Simulation summary

At the r2SCAN meta-GGA level, an O atom (neighbours Ga at 1.81 Å (which has 4 O), Ga at 1.86 Å (4 O), Zn at 1.99 Å (4 O)) in amorphous Ga-Zn mixed oxide with a molar Ga-to-Zn ratio of 2:1 (pristine, quenched model 6) (remark: not checked against measurements; a learned potential made the glass) shows an O 1s binding energy shift in the initial-state approximation, relative to the O mean in the pristine film of 0.11 eV. According to HSE06 hybrid DFT, Zn substituting for Al near the a-Al2O3/a-InGa3Zn2O8 interface (0.7 Å into the amorphous Al2O3 from interface 1, at a site bonded to 6 O, Fermi level at the VBM of amorphous InGa3Zn2O8, against hcp Zn and fcc Al) (remark: one site in one model; a hybrid's energy for a metal is a doubtful reference; not checked against measurements) has a ΔEf, charge state 0 of 6.33 eV and a ΔEf, charge state -1 of 6.93 eV. According to RPBE//rev-vdW-DF2, the surface step Ni(CH2CHCH2)* + H* → Ni* + CH3CHCH2* over Al-terminated Ni2Al3(10-11) (remark: this method puts whole depositions too far uphill) has an energy change of the surface reaction, each species adsorbed on its own of 0.11 eV. According to r²SCAN molecular dynamics, the recoil ejection of OH from the surface of hydroxylated (-111) surface of monoclinic HfO2, with 2.3 terminal and 2.3 bridging OH per nm² (individual trajectory after a 8.009 eV surface-normal kick toward the vacuum on OH as a whole, linked to the slab by 2 O–Hf bonds, its O located 1.22 Å below the uppermost atom, 1.31 nm² cell at 0 K) has an out-of-plane translational kinetic energy of the OH group at time 5.77 fs of 6.82 eV, an out-of-plane translational kinetic energy of the OH group at time 12.19 fs of 4.90 eV, an out-of-plane translational kinetic energy of the OH group at time 19.66 fs of 3.36 eV, an out-of-plane translational kinetic energy of the OH group at time 28.43 fs of 2.32 eV, an out-of-plane translational kinetic energy of the OH group at time 38.65 fs of 1.69 eV and an out-of-plane translational kinetic energy of the OH group at time 50.05 fs of 1.30 eV. At the BEEF-vdW on rescaled rev-vdW-DF2 geometries level, a single zirconium solute atom on a substitutional site 5.4 Å below the (100) surface of copper (remark: the same calculation in rev-vdW-DF2 missed its lab check on pure metals) shows a Zr_Cu defect formation energy with chemical potentials from solid Zr and solid Cu of 0.32 eV. According to DD-r²SCAN, a defect pair of Zn at a substitutional site and a Na interstitial (Zn_Si–Na_i) in diamond cubic Si (spin magnetic moments of 1 and 0 μB in charge states 0 and -1, respectively) (remark: such values missed their lab check) has a structural relaxation energy of the q = 0 state from the atomic positions of the q = -1 state of 0.08 eV, a Huang–Rhys factor in charge state 0, starting from the geometry of charge state -1 of 4.6, an effective phonon energy at charge 0, 0/-1 configuration coordinate of 18 meV, a structural relaxation energy of the q = -1 state from the atomic positions of the q = 0 state of 0.19 eV, a Huang–Rhys factor in charge state -1, starting from the geometry of charge state 0 of 7.1 and an effective phonon energy at charge -1, 0/-1 configuration coordinate of 27 meV. At the DD-r²SCAN level, Al on the B site (Al_B) in h-BN (spin magnetic moments of 0 and 1 μB in charge states 0 and -1, respectively) (remark: one charge is never the lowest (negative U)) shows a (0/-1) acceptor level above the valence band of 5.86 eV and a (0/-1) acceptor level below the conduction band of 0.88 eV. According to HSE06 on r²SCAN geometries, an In atom (neighbours O at 2.10, 2.10, 2.12, 2.22 and 2.26 Å; nearest metal Zn at 3.04 Å; 5.07 Å from the defect) at an O vacancy with one H 2.9 Å away (charge 0; as H on metal; the missing O was bonded to 2 In, 1 Ga and 1 Zn; the metals nearest to the vacant site are Ga at 1.6 Å, In at 2.2 Å, In at 2.3 Å, Zn at 2.4 Å and Ga at 3.2 Å) in amorphous mixed oxide of indium, gallium and zinc in the atomic proportions 3:1:1 (remark: a learned potential made the glass; the structure isn't a minimum in HSE06; it may ionize in a larger cell; this form is never the stable one in HSE06) has a spin-up minus spin-down s-electron count in the atomic PAW sphere of 0.002 electrons, a spin-up minus spin-down p occupancy of the atom's PAW sphere of 0.000 electrons and a nd↑ − nd↓ in the atom's PAW sphere of 0.000 electrons. According to r2SCAN meta-GGA, Hf on the Ga site (Hf_Ga) in cubic AlGa3P4 (#215) (ordered phase of the alloy) has a closest hafnium–phosphorus distance, charge state 0 of 2.50 angstrom and a Hf dopant offset from the lattice site at q = 0 of 0.02 angstrom. At the r²SCAN+rVV10 level, a single Cu adatom on 1.5% biaxially tensile-strained Au(111) shows a dTS(ad–Au), shortest, lowest-barrier hop of 2.43 angstrom, a height above the topmost atom of the clean surface at the saddle point of the lowest-barrier hop of 1.67 angstrom, a q_Bader at the saddle point of the easiest hop of 0.31 e and a magnitude of the adatom's Hirshfeld magnetic moment (spin only) at the easiest hop's transition state of 0.00 μB. According to r²SCAN on HSE06 geometries, a defect pair of Cd on the Ga site and Cd on the Ga site (Cd_Ga–Cd_Ga) in hexagonal GaN (charge -1, spin 1/2, about Cs symmetry, nucleus: N with 3 Ga at 1.90 to 1.92 Å and 1 Cd at 2.17 Å, 3.32 Å from the atom with the most spin) has a net spin within the atom's Voronoi cell of 0.118 electrons. According to HSE06 hybrid DFT, a-InGaZnO (In:Ga:Zn = 2:3:1) with one O atom replaced by F (former O site (originally 2 × Ga at 1.88/2.02 Å, 1 × Zn at 2.12 Å, 1 × In at 2.22 Å)) (remark: a learned potential made the glass; not checked against measurements; one site in one model; one of its charges may have a lower form; includes a lasting rearrangement of the glass) has a (+1/-1) transition level below the conduction band of -1.04 eV. At the optB88-vdW//rev-vdW-DF2 level, the reaction 3 HfF4(g) + 6 N2H4(g) → Hf3N4(s) + 2 N2(g) + 4 NH3(g) + 12 HF(g) (remark: this method missed its lab check, putting depositions too far uphill) shows an electronic energy of reaction of 2.77 eV, a Gibbs reaction energy at 200 °C, all gases at 1 bar each of -3.33 eV, a Gibbs reaction energy at 300 °C, all gases at 1 bar each of -4.42 eV and a Gibbs reaction energy at 400 °C, all gases at 1 bar each of -5.53 eV. At the r²SCAN+rVV10 level, the etch step (*Ge)2(*SiF)GeF → the surface without it + GeF2(g) (GeF2 leaving, with its neighbour's F; once the site has reacted with 1 F2) on bare Si0.5Ge0.5(100) with buckled dimers (p(2×2)) (in-plane cell area of 1.22 nm²) (remark: its k-points omit Γ, so the gap may be too wide; one random arrangement of the alloy) shows an E_HOMO (slab, before reaction, vs. vacuum) of -5.73 eV and a position of the slab's lowest empty level prior to reaction, with the vacuum level set to zero of -5.07 eV. At the r²SCAN-D4//ωB97X-D3(BJ) level, the gas-phase ion-pair formation e⁻ + Zr(GeH3)(NMe2)3 → Zr(NMe2)3⁺ + GeH3⁻ + e⁻ (remark: not checked against measurements) shows a 0 K thermochemical limit for the reaction of 6.36 eV. According to r2SCAN meta-GGA, an O atom (bonded to 1 In, 2 Ga and 1 Zn; 3.06 Å from the defect) at interstitial H (charge +1; as a hydroxyl; nearest metals Ga at 2.4 Å, Ga at 2.4 Å, Zn at 2.4 Å, Ga at 2.8 Å and Zn at 3.1 Å) in amorphous mixed oxide of indium, gallium and zinc in the atomic proportions 1:4:1 (remark: not checked against measurements; a learned potential made the glass; without the cell's charged background, about 0.2 eV higher per unit of positive charge; with the core hole its sign may differ) has an O 1s binding energy shift in the initial-state approximation, relative to the O mean in the pristine film of 0.10 eV and an O 1s BE shift (initial state only, same atom, defective minus pristine) of -0.01 eV. At the r²SCAN on HSE06 geometries level, Ru on the Al site (Ru_Al) in wurtzite AlN (charge +2, spin 1/2, about Cs symmetry, nucleus: Al with 4 N at 1.86 to 1.96 Å, 3.05 Å from the atom with the most spin, mean of 2 alike) (remark: the isotropic part lacks core polarization) shows an a_iso(²⁷Al) of 4.58 MHz and a ²⁷Al anisotropic hyperfine constant b (A∥ = a + 2b) of 1.09 MHz. According to r²SCAN + T-matrix and Boltzmann transport, Au on the In site (Au_In) in zinc-blende AsIn (neutral charge state, spin moment 2 μB, defect density 1×10²⁰ cm⁻³, within the RTA at 300 K) (remark: this method missed its lab check; leaves out scattering by the defect's spin or reorientation; the host's gap nearly or wholly closes in this functional; sensitive to a small gap between the defect's levels) has a frequency below which phonons carry 50% of the heat of 0.98 THz and a mean free path below which phonons carry 50% of the heat of 110 nm. According to r2SCAN meta-GGA, an In dangling bond on an In atom backed by two As and two O, near the interface of Al2O3 with In-terminated InAs(001) (1.0 Å into the InAs from interface 1, the upper cation-terminated (001) face of InAs against Al2O3, total charge 0, reaction: In• + H2O → In-OH + H) (remark: one path at one site in one model; the released atom ends up bonded, not free; more than one step, with one saddle converged; only H's modes are counted; not checked against measurements) has a forward-barrier shift from zero-point motion with hydrogen of -0.263 eV, a ZPE(TS) − ZPE(initial state), D isotope of -0.186 eV, a ZPE(transition state) − ZPE(final state) for hydrogen of -0.040 eV, a zero-point contribution to the barrier of the back reaction with deuterium of -0.028 eV, a ZPE(final state) − ZPE(initial state), H isotope of -0.222 eV and a zero-point energy correction to the reaction energy, with deuterium of -0.157 eV. According to LDA on r²SCAN+rVV10 geometries, tetragonal (P4mm) BaTiO3(001) sandwiched between short-circuited Pt(001) electrodes (17 cation planes thick, ending in TiO2, fcc Pt strained to fit the film, abrupt single-domain model, with Nb in place of all the outermost cations at its top interface, polarized toward the top interface, reached by spontaneous reversal from the opposite polarity) (remark: the same calculation in HSE06 missed its lab check; a band edge may be pinned at the Fermi level) has an electron barrier height for polarization directed away from the interface of 0.28 eV, an electron barrier Φe at the interface with positive bound polarization charge of 0.43 eV, a hole injection barrier at the electrode from which the polarization points away of 1.50 eV and a hole barrier Φh at the interface with positive bound polarization charge of 1.36 eV. According to HSE06 hybrid DFT, Sc on Zr's site in monoclinic ZrO2 (P21/c) (charge 0, spin 1/2, about C1 symmetry, nucleus: Zr with 7 O at 2.05 to 2.26 Å, 2.26 Å from the atom with the most spin) (remark: a lower, rearranged state exists; the isotropic part lacks core polarization) has a Zr-91 spin-dipolar hyperfine constant A_dip (A∥ = A_iso + 2A_dip) of 0.52 MHz. According to LAK with a full core hole on r²SCAN geometries, an O atom (of a hydroxyl; neighbours Ga at 2.04 Å (which has 5 O), In at 2.26 Å (5 O), In at 2.42 Å (6 O); H at 0.976 Å; 0.98 Å from the defect) at interstitial H (charge +1; as a hydroxyl; nearest metals Ga at 2.5 Å, In at 2.8 Å, In at 2.9 Å, In at 3.0 Å and In at 3.0 Å) in amorphous InGaZnO4 of low density (4.75 g/cm³) (1 eV broadening, energy scale calibrated to ZnO's measured peak) (remark: such values missed their lab check; a learned potential made the glass; includes a lasting rearrangement of the glass) has an O K-edge onset energy (σ = 0.25 Mb) of 533.70 eV, a centroid energy of the O K-edge absorption spectrum between 528 and 548 eV of 539.51 eV, an O K-edge XANES peak energy (peak 1 of 2) of 536.7 eV and an absorption peak position E_peak at the O K edge (peak 2 of 2) of 545.1 eV. According to transition-state theory with Eckart tunneling on r²SCAN-D4//ωB97X-D3(BJ), the gas-phase protolysis Ti(N(CH3)2)4 + (CH3)2NNH2 → Ti(CH3N(CH3)NH)(N(CH3)2)3 + HN(CH3)2 (remark: the same calculation in ωB97M-V missed its lab check on rates) has a log10(k∞/cm³ molecule⁻¹ s⁻¹) at 100 °C of -20.8, a log10(k∞/cm³ molecule⁻¹ s⁻¹) at 200 °C of -20.0, a log10(k∞/cm³ molecule⁻¹ s⁻¹) at 300 °C of -19.4 and a log10(k∞/cm³ molecule⁻¹ s⁻¹) at 400 °C of -18.9. According to ωB97M-V/SMD//B3LYP-D4, the reaction of the OH⁻ anion with Si(OH)F2–OSiH3 (model compound for SiO2) that cleaves the Si–O linkage in water (6 extra explicit H2O, [etchant] = 1 M, associative pathway) (remark: this method missed its lab check) has a Gibbs free energy of activation ΔG‡ at 25 °C for the greatest climb from the reactants or any previously reached minimum of 65.3 kJ mol⁻¹ and a per-bond log10 TST rate (rate in s⁻¹) for 1 M etchant at T = 25 °C of 1.4. According to ωB97M-V//ωB97X-D3(BJ), the reactant complex of the gas-phase protolysis Ti(N(CH3)2)2Cl2 + CH3OH → Ti(N(CH3)2)2(CH3O)Cl + HCl (multiplicity: singlet) (remark: not checked against measurements) has an enthalpy at 298 K with respect to the infinitely separated reactants of -41.1 kJ mol⁻¹. At the rev-vdW-DF2 level, the band of the C-H stretch of CH2 bonded to two C (the highest in wavenumber of 3 such; 2 modes per cell) at the reacting site after the step Ru(EtCp)2 → C14H17Ru* + H* (Ru(EtCp)2 dissociates at a C-H bond of an ethyl's CH3) on Ir(111)-(2×2)-O (fcc hollow, 1/4 ML) (simulation cell of 1.0 nm²) (remark: not checked against measurements; the product may have lower forms) shows a per-cell infrared absorption intensity for light polarized normal to the surface of 0.0 km/mol. At the PBEsol on HSE06 geometries level, Ge on Al's site next to Zr on Al's site in α-Al2O3 (R-3c) (charge -1, spin 1/2, about C3 symmetry, nucleus: Ge with 3 O at 2.00 to 2.01 Å, part of the defect and with the most spin) (remark: the isotropic part lacks core polarization) shows an isotropic ⁷³Ge hyperfine constant of -180 MHz and a ⁷³Ge axial hyperfine parameter b (defined by A∥ = a + 2b) of -25.5 MHz. According to DFT-LDA, zinc-doped TiO2 in the rutile phase (1 Zn replacing Ti, 1 Zn interstitial, 8-f.u. cell) (lowest-energy arrangement identified, zero stress, space group Cm (No. 8), axes of the ideal rutile cell with a ≤ b) (remark: the same calculation in r2SCAN+rVV10 missed its lab check; functionals give different forms of the rutile cell; functionals disagree on whether it's polar; the relaxation didn't fully converge; undoped rutile TiO2 comes out much too soft) has a wavenumber of the soft transverse optical phonon polarised along a of 64 cm^-1, a b-axis soft-mode frequency of 155 cm^-1, a soft-mode frequency along the c axis of 69 cm^-1, a fractional soft-mode contribution to ε_ion along a of 0.43, a relative weight of the soft mode in the phonon part of the permittivity (E ∥ b) of 0.37 and a soft-mode share of the c-axis lattice permittivity of 0.22. According to r2SCAN meta-GGA, As on the Ga site (As_Ga) in zinc-blende GaP (#216) (spin magnetic moments of 0 and 1 μB in charge states 0 and -1, respectively) (remark: this method missed its lab check) has a (0/-1) acceptor level above the valence band of 1.83 eV and a (0/-1) acceptor level below the conduction band of 0.01 eV. At the r²SCAN with semicore states level, an O atom (bonded to 1 In and 2 Zn at 1.90 to 2.13 Å) in amorphous In-Zn mixed oxide with a molar In-to-Zn ratio of 2:1 (pristine, quenched model 3) (remark: such values missed their lab check; a learned potential made the glass) shows a C_Q(¹⁷O) of 4.25 MHz. At the rev-vdW-DF2 level, C6H6 adsorbed on Rh(100) shows a shortest C–Rh bond length between adsorbate and surface of 2.12 angstrom and a maximum C–C bond distance in the adsorbate of 1.46 angstrom. According to ωB97X-D3(BJ), the initial complex formed between BBr3 and CH3SH in the gas phase before protolytic cleavage to BBr2SCH3 and HBr (multiplicity: singlet) has an entropy change from the isolated reactants at 298 K and 1 bar of -157.4 J/(mol K) and a total Hirshfeld charge of the reactant 1 fragment of -0.41 e.